Calculated properties

Crystal & Space group & Case & Functional & Result \\
\hline
Al$_{4}$HfZrN$_{4}$ & #10 & - & LDA (VWN) & density of states within about 0.4 eV of the Fermi level 0.271 states/eV per atom \\
Ti$_{3}$GaN$_{2}$ & #194 & - & r2SCAN+D3(BJ) & density of states within about 0.4 eV of the Fermi level 0.463 states/eV per atom \\
B2 RhIn & - & - & optB88-vdW & density of states within about 0.4 eV of the Fermi level 0.557 states/eV per atom \\
MgAgF$_{4}$ & #14 & - & PBEsol & density of states within about 0.4 eV of the Fermi level 0.411 states/eV per atom \\
Pt$_{4}$Ni & #87 & - & r2SCAN & density of states within about 0.4 eV of the Fermi level 1.177 states/eV per atom; spin polarisation near the Fermi level -35.34 %; largest spin moment on one atom 1.026 μB \\
MoS$_{3}$ & #74 & - & HSE06 & density of states within about 0.4 eV of the Fermi level 0.493 states/eV per atom \\
In$_{4}$NSb$_{3}$ & #25 & - & r2SCAN & density of states within about 0.4 eV of the Fermi level 0.139 states/eV per atom \\
Ti$_{4}$Bi$_{2}$SbAs$_{5}$ & #6 & - & r2SCAN & density of states within about 0.4 eV of the Fermi level 0.315 states/eV per atom; highest zone-centre vibration of the computed cell 308.6 cm⁻¹; energy of mixing from Ti2BiSb3 and Ti2BiAs3 in the Fmm2 structure 6.519 meV/atom \\
MnAsSe$_{4}$ & #2 & - & MGGAC & density of states within about 0.4 eV of the Fermi level 0.261 states/eV per atom; spin polarisation near the Fermi level 6.95 %; largest spin moment on one atom 3.236 μB \\
Zr$_{3}$Nb$_{2}$WN$_{6}$ & #156 & - & AM05 & density of states within about 0.4 eV of the Fermi level 0.353 states/eV per atom \\
NbReMo$_{2}$Se$_{8}$ & #25 & -1.5% equibiaxial strain in (010) & r2SCAN+rVV10 & density of states within about 0.4 eV of the Fermi level 0.419 states/eV per atom; energy relative to the unstrained cell 5.975 meV/atom; mean in-plane stress, positive in tension -3.016 GPa \\
Si$_{5}$C$_{3}$SnGe & #8 & - & HSE06 & density of states within about 0.4 eV of the Fermi level 0.179 states/eV per atom \\
Ta4NiIr7 & C2/m & +2% biaxial strain in the (001) plane & r2SCAN & density of states within about 0.4 eV of the Fermi level 0.551 states/eV per atom; energy relative to the unstrained cell 17.62 meV/atom; mean in-plane stress, positive in tension 9.175 GPa \\
LaLu2Ag & P4mm & - & r2SCAN+SOC & density of states within about 0.4 eV of the Fermi level 1.268 states/eV per atom \\
ZrTiTa$_{4}$Mo$_{6}$ & #12 & - & HSE06 & density of states within about 0.4 eV of the Fermi level 0.859 states/eV per atom \\
Y$_{4}$Ti$_{4}$Ga$_{3}$Ge & #107 & - & HSE03 & density of states within about 0.4 eV of the Fermi level 0.713 states/eV per atom; spin polarisation near the Fermi level -10.13 %; largest spin moment on one atom 0.863 μB \\